1. F5Fr2KOZr (space group I4mm, #107): r2SCAN electron band mass 0.44 m0